Calculated properties

Crystal, Case, Theory, Remark, Zr 3d5/2 CLS relative to the substrate component [eV], Initial-state term of ΔEB(Zr 3d5/2) relative to the substrate line [eV], Zr 3d5/2 core-level shift from the substrate line (final-state part only) [eV]
clean m-ZrO₂(1̄11), "Zr atom (in C6H18N3Zr; bonded to 3 N, and to 3 O of the surface) of reacted Zr(NMe2)4 (split into C6H18N3Zr (on O and Zr) and C2H6N (on Zr)), surface coverage 0.75 nm⁻²", r²SCAN ΔSCF on r²SCAN+rVV10 geometries, "its lab check passed, but had no case like this; other products may be lower; less sure for a transition metal in a compound", -0.57, -0.49, -0.08